Compound	Case	Theory	Remark	Result
GaAs(110) with 1 ML of OH on Ga and 1 ML of H on As (1 ML = one per top-layer atom of that element)	Si atom (in SiH3; bonded to 3 H, and to O of the surface) of the adsorbed product of the step O-H* + SiH3(NiPr2) → O-SiH3* + HNiPr2, surface coverage 0.74 nm⁻²	HSE06 ΔSCF on r2SCAN+rVV10 geometries	its lab check passed, but had no case like this; the surface is metastable, as it has a lower form; the product may have lower forms	Si 2p3/2 core-level binding energy (CLBE, from the surface's pre-adsorption vacuum level, aligned to one measured peak) 105.85 eV
bare Pnma-NiSi(010) (shortest cell edge along b)	surface Si atom (bonded to 4 Ni and Si, and to Cl of the adsorbate; level with the adsorbate-free surface's top heavy atom) beside intact adsorbed GaCl3, surface coverage 0.89 nm⁻²	PBEsol ΔSCF on r2SCAN+rVV10 geometries	its lab check passed, but had no case like this; the thin slab distorts; the surface is metastable, as it has a lower form; partly dissociated, with a bond stretched by over 18%; at best metastable, as a reacted form is lower	E$_B$(Si 2p3/2) (E$_F$ = 0, calibrated to one experimental line) 100.11 eV; Si 2p3/2 binding energy shift relative to the substrate peak 0.34 eV
O-precovered Ru(0001) (0.25 ML, hcp sites, 2×2)	Si atom (bonded to 3 H and N, and to Ru of the surface) of intact adsorbed SiH3(NEt2), surface coverage 0.99 nm⁻²	PBEsol ΔSCF on r2SCAN+rVV10 geometries	its lab check passed, but had no case like this; at best metastable, as a reacted form is lower	E$_B$(Si 2p3/2) (E$_F$ = 0, calibrated to one experimental line) 100.44 eV
hydroxylated (0001) surface of hexagonal La$_2$O$_3$ with 10.0 OH groups per nm²	Si atom (in Cl5Si2; bonded to 2 Cl and Si, and to O of the surface) of the adsorbed product of the step O-H* + Si2Cl6 → O-Si(SiCl3)Cl2* + HCl (SiCl3 = trichlorosilyl), surface coverage 0.83 nm⁻²	HSE06 ΔSCF on r2SCAN+rVV10 geometries	its lab check passed, but had no case like this; one of several forms of this termination; the surface is metastable, as it has a lower form; the product may have lower forms; a little less sure, as it converged slowly	Si 2p3/2 core-level binding energy (CLBE, from the surface's pre-adsorption vacuum level, aligned to one measured peak) 105.56 eV
(2×2)-O_fcc/Ir(111) at θ_O = 0.25	Si atom (bonded to 3 H and Cl) of intact adsorbed SiH3Cl, surface coverage 0.98 nm⁻²	r2SCAN ΔSCF on r2SCAN+rVV10 geometries	its lab check passed, but had no case like this; at best metastable, as a reacted form is lower	E$_B$(Si 2p3/2) (E$_F$ = 0, calibrated to one experimental line) 101.15 eV
Si(100)-(2×1), with one F on each dimer atom	surface Si atom (bonded to 3 Si, and to N of the adsorbate; 1.4 Å below the adsorbate-free surface's top heavy atom) beside reacted Ti(NMe2)4 (split into C6H18FN3Ti (with F from the slab, with no bond to the surface) and C2H6N (on Si)), coverage 0.85 per nm²	PBEsol ΔSCF on r2SCAN+rVV10 geometries	its lab check passed, but had no case like this; other products may be lower	Si 2p3/2 core-level binding energy (CLBE, from the surface's pre-adsorption vacuum level, aligned to one measured peak) 106.10 eV; Si 2p3/2 binding energy shift relative to the substrate peak 0.47 eV
bare Pt(111)	Si atom (in H3NSi3; bonded to H and N, and to 3 Pt of the surface; one of 3 alike) of reacted trisilylamine (split into H3NSi3 (on Pt) and 6 × H (on Pt)), coverage 0.94 per nm²	RPBE ΔSCF on r2SCAN+rVV10 geometries	its lab check passed, but had no case like this; other products may be lower	E$_B$(Si 2p3/2) (E$_F$ = 0, calibrated to one experimental line) 100.16 eV
bare, unpassivated (10$\bar{1}$0) GaN	Si atom (bonded to 3 Cl and Si) of intact adsorbed Si2Cl6, surface coverage 1.01 nm⁻²	r2SCAN ΔSCF on r2SCAN+rVV10 geometries	its lab check passed, but had no case like this; partly dissociated, with a bond stretched by over 18%; at best metastable, as a reacted form is lower	Si 2p3/2 core-level binding energy (CLBE, from the surface's pre-adsorption vacuum level, aligned to one measured peak) 107.73 eV
amorphous HfO2 with 6.7 OH per nm²	Si atom (bonded to 3 H and Cl, and to O of the surface) of intact adsorbed SiH3Cl, coverage 0.84 per nm²	HSE06 ΔSCF on r2SCAN+rVV10 geometries	its lab check passed, but had no case like this; one small patch, and a learned potential made the glass; at best metastable, as a reacted form is lower	Si 2p3/2 core-level binding energy (CLBE, from the surface's pre-adsorption vacuum level, aligned to one measured peak) 105.79 eV
bare anatase TiO2(101)	Si atom (bonded to 2 N and 2 C) of intact adsorbed SiMe2(NMe2)2, coverage 0.86 per nm²	PBEsol ΔSCF on r2SCAN+rVV10 geometries	its lab check passed, but had no case like this	Si 2p3/2 core-level binding energy (CLBE, from the surface's pre-adsorption vacuum level, aligned to one measured peak) 106.89 eV
a-SiO$_2$ with 2.1 OSiMe3/nm² and 2.1 OH/nm²	surface Si atom (bonded to O and 2 C, and to Cl of the adsorbate; 1.1 Å below the adsorbate-free surface's top heavy atom) beside reacted BCl3 (split into CH3BCl2 (with CH3 from the slab, with no bond to the surface) and Cl (on Si)), surface coverage 0.69 nm⁻²	r2SCAN ΔSCF on r2SCAN+rVV10 geometries	its lab check passed, but had no case like this; one small patch, and a learned potential made the glass; the surface is metastable, as it has a lower form; other products may be lower	Si 2p3/2 core-level binding energy (CLBE, from the surface's pre-adsorption vacuum level, aligned to one measured peak) 106.81 eV; Si 2p3/2 binding energy shift relative to the substrate peak -1.57 eV; initial-state component of the Si 2p3/2 binding energy shift with respect to the substrate line -1.24 eV; Si 2p3/2 XPS shift due to final-state effects, measured from the substrate's own peak -0.33 eV
bare Mo(110) slab	Si atom (bonded to 3 H and N, and to 2 Mo of the surface) of intact adsorbed SiH3(NMe2), surface coverage 0.89 nm⁻²	RPBE ΔSCF on r2SCAN+rVV10 geometries	its lab check passed, but had no case like this; at best metastable, as a reacted form is lower	E$_B$(Si 2p3/2) (E$_F$ = 0, calibrated to one experimental line) 100.35 eV
clean C54-TiSi$_2$(001) slab	surface Si atom (bonded to 2 Si and 4 Ti, and to Si of the adsorbate; 0.2 Å below the adsorbate-free surface's top heavy atom) beside intact adsorbed SiH2(NHtBu)2, surface coverage 0.64 nm⁻²	PBEsol ΔSCF on r2SCAN+rVV10 geometries	its lab check passed, but had no case like this; the thin slab distorts; the surface is metastable, as it has a lower form; at best metastable, as a reacted form is lower	E$_B$(Si 2p3/2) (E$_F$ = 0, calibrated to one experimental line) 99.11 eV; Si 2p3/2 binding energy shift relative to the substrate peak -0.05 eV
bare Si0.5Ge0.5(100), with buckled dimers (p(2×2))	surface Si atom (bonded to 3 Ge, and to O of the adsorbate; 0.6 Å below the adsorbate-free surface's top heavy atom) beside intact adsorbed CO2, coverage 0.82 per nm²	HSE06 ΔSCF on r2SCAN+rVV10 geometries	one random arrangement of the alloy	Si 2p3/2 core-level binding energy (CLBE, from the surface's pre-adsorption vacuum level, aligned to one measured peak) 104.69 eV; Si 2p3/2 binding energy shift relative to the substrate peak 0.46 eV
(2×1)-reconstructed Ge(100) surface with each dimer atom capped by one H	Si atom (in Cl5Si2; bonded to 3 Cl and Si) of the adsorbed product of the step Ge-H* + Si2Cl6 → Ge-Si(SiCl3)Cl2* + HCl (SiCl3 = trichlorosilyl), surface coverage 0.78 nm⁻²	HSE06 ΔSCF on r2SCAN+rVV10 geometries	its lab check passed, but had no case like this; the product may have lower forms	Si 2p3/2 core-level binding energy (CLBE, from the surface's pre-adsorption vacuum level, aligned to one measured peak) 107.52 eV
bare Cu2O(111)	Si atom (in H8NSi3; bonded to 2 H and N, and to O of the surface) of reacted trisilylamine (split into H8NSi3 (on Cu and O) and H (on Cu)), coverage 0.81 per nm²	HSE06 ΔSCF on r2SCAN+rVV10 geometries	its lab check passed, but had no case like this; another termination may be more stable; the surface is metastable, as it has a lower form; other products may be lower	Si 2p3/2 core-level binding energy (CLBE, from the surface's pre-adsorption vacuum level, aligned to one measured peak) 106.80 eV
TiN(111), with a full layer of O in the places of the next N, and H on one O in three	Si atom (in Cl5Si2; bonded to 3 Cl and Si) of the adsorbed product of the step O-H* + Si2Cl6 → O-Si(SiCl3)Cl2* + HCl (SiCl3 = trichlorosilyl), coverage 1.08 per nm²	PBEsol ΔSCF on r2SCAN+rVV10 geometries	its lab check passed, but had no case like this; an idealized termination; the product may have lower forms	E$_B$(Si 2p3/2) (E$_F$ = 0, calibrated to one experimental line) 102.96 eV
β-Si3N4(0001) with 6.0 NH2 and 6.0 NH per nm²	Si atom (in C4H13N2Si; bonded to H and 2 N, and to N of the surface) of the adsorbed product of the step N-SiH2(NHtBu)* + NH2 → N-SiH(NH2)(NHtBu)* + H (earlier: SiH2(NHtBu)2 binds at N-H and loses NHtBu as tBuNH2), coverage 0.67 per nm²	HSE06 ΔSCF on r2SCAN+rVV10 geometries	its lab check passed, but had no case like this; the product may have lower forms	Si 2p3/2 core-level binding energy (CLBE, from the surface's pre-adsorption vacuum level, aligned to one measured peak) 105.13 eV; Si 2p3/2 binding energy shift relative to the substrate peak 0.46 eV
bare, unpassivated (10$\bar{1}$0) AlN	Si atom (bonded to 3 H and N, and to N of the surface) of intact adsorbed SiH3(NMe2), surface coverage 1.08 nm⁻²	HSE06 ΔSCF on r2SCAN+rVV10 geometries	its lab check passed, but had no case like this; at best metastable, as a reacted form is lower	Si 2p3/2 core-level binding energy (CLBE, from the surface's pre-adsorption vacuum level, aligned to one measured peak) 106.21 eV
bare Cu(111) slab	Si atom (in SiH2; bonded to 2 H, and to 3 Cu of the surface) of the adsorbed product of the step SiH3* → SiH2* + H* (earlier: SiH4 dissociates at its bond to H), surface coverage 1.14 nm⁻²	RPBE ΔSCF on r2SCAN+rVV10 geometries	its lab check passed, but had no case like this; the product may have lower forms	E$_B$(Si 2p3/2) (E$_F$ = 0, calibrated to one experimental line) 99.25 eV
bare β-Ga2O3(010)	Si atom (bonded to 3 C and Cl) of intact adsorbed SiMe3Cl, coverage 0.73 per nm²	HSE06 ΔSCF on r2SCAN+rVV10 geometries	its lab check passed, but had no case like this; the surface is metastable, as it has a lower form; at best metastable, as a reacted form is lower	Si 2p3/2 core-level binding energy (CLBE, from the surface's pre-adsorption vacuum level, aligned to one measured peak) 107.74 eV